DFT results

UCu2P2O10 [C2/m, no. 12] was studied in r²SCAN (remark: doubtful), where its m_h* (harmonic average over directions) equals 1.779 m₀. NaCl3 [R-3m, no. 166] (-0.5% uniaxial strain along [1-100]) was studied in GGA-PBEsol (remark: doubtful), where its m_h* (harmonic average over directions) equals 2.340 m₀.